Within r²SCAN, an In atom (bonded to 6 O; 3.83 Å from the defect) at an O vacancy holding one H (charge +1; as H on metal; the missing O was bonded to 1 In, 1 Ga and 2 Zn; nearest metals Ga at 1.9 Å, Zn at 2.0 Å, In at 2.1 Å, Zn at 2.6 Å and Ga at 3.5 Å) in a-InGaZnO4 obtained at a quenching rate of 270 K ps⁻¹ (remark: such values missed their lab check, which had only other elements; a learned potential made the glass) is found to have a C_Q(¹¹⁵In) of -219 MHz and a quadrupole asymmetry parameter η of 0.85.